Computed values

Task: estimate the LDA result for ScIn2AlO6 (space group Cm).
Answer: electron band mass 0.32 m0